Calculations on the neutral point defect V_Hf (site 3 of 4) in Hf₃TiN₄ [#12] (48-atom simulation cell) with r²SCAN yield a density of states within about 0.4 eV of the Fermi level of 0.308 states/eV per atom.

With rVV10, we obtain for substitutional vanadium on the Nb site (site 1 of 2) in NbSe₂ [#194] (1 in every 12 substituted) a density of states within about 0.4 eV of the Fermi level of 0.660 states/eV per atom, a spin polarisation near the Fermi level of 3.25 %, a net spin moment of the cell of 1.33 μB and a largest spin moment on one atom of 1.201 μB.

Calculations on PtPb₃Bi [#136] with HISS yield a density of states within about 0.4 eV of the Fermi level of 0.359 states/eV per atom.

Calculations on the point defect Ru_Fe (next to 6 Fe and 6 Ni) in Fe₂PtNi₅ [#160] (Ru doping level: 12.5%) with BEEF-vdW yield a density of states within about 0.4 eV of the Fermi level of 1.246 states/eV per atom, a spin polarisation near the Fermi level of -54.69 %, a net spin moment of the cell of 33.59 μB and a largest spin moment on one atom of 2.765 μB.

With r²SCAN, we obtain for CaHf₁₁Al₄N₄ [#8] a density of states within about 0.4 eV of the Fermi level of 0.466 states/eV per atom.

With r2SCAN+rVV10, we obtain for the point defect Si_Ga (site 2 of 3) in ScFe₆Ga₆ [#12] (1 in every 12 substituted) a density of states within about 0.4 eV of the Fermi level of 0.465 states/eV per atom, a spin polarisation near the Fermi level of 0.70 %, a net spin moment of the cell of 26.55 μB and a largest spin moment on one atom of 2.474 μB.

Calculations on the point defect W_Mo in Nb₂MoSi₂ [#127] (1 in every 6 substituted) with vdW-DF yield a density of states within about 0.4 eV of the Fermi level of 0.631 states/eV per atom.

With GGA-PBEsol, we obtain for the neutral point defect Cu_P in Cu₇P [#225] (32-atom simulation cell) a density of states within about 0.4 eV of the Fermi level of 0.301 states/eV per atom.

With optPBE-vdW, we obtain for the neutral point defect Cu_As (4-fold site) in Ca₂AgCu₄As₃ [#115] (30-atom simulation cell) a density of states within about 0.4 eV of the Fermi level of 0.302 states/eV per atom.

With GGA-PBEsol, we obtain for N substituting for C in YPt2B2C [I4/mmm] (20% N) a density of states within about 0.4 eV of the Fermi level of 0.305 states/eV per atom.

Calculations on the neutral point defect Hᵢ in Nb₂IrSi₂ [#12] (30-atom simulation cell) with GGA-PBEsol yield a density of states within about 0.4 eV of the Fermi level of 0.471 states/eV per atom.

With r²SCAN, we obtain for V₄AuSiB₂ [#38] a density of states within about 0.4 eV of the Fermi level of 0.581 states/eV per atom.

Calculations on Ba₃Sr₃Ca [#176] with SOGGA11 yield a density of states within about 0.4 eV of the Fermi level of 1.633 states/eV per atom.

Calculations on Zn₃Al [#123] with HSE yield a density of states within about 0.4 eV of the Fermi level of 0.273 states/eV per atom.

Calculations on La₂Pt₃AgSi₄ [#115] with r2SCAN+SOC yield a density of states within about 0.4 eV of the Fermi level of 0.411 states/eV per atom.

With r2SCAN+rVV10, we obtain for Al substituting for Zn (site 1 of 4) in Ti3NbZn8 [P3m1] (1 in 24) a density of states within about 0.4 eV of the Fermi level of 0.526 states/eV per atom, a spin polarisation near the Fermi level of -22.87 %, a net spin moment of the cell of 12.58 μB and a largest spin moment on one atom of 1.224 μB.